Calculated properties

crystal & symmetry & case & functional & computed minimum direct energy gap [eV] \\
\hline
monoclinic WAlO4 & C2/m & +2.4% biaxial strain in the (001) plane, other dimensions held & r2SCAN0 & 3.302 \\
monoclinic ZnCdGe2P2As2 & C2 & - & DFT (r2SCAN) & 0.856 \\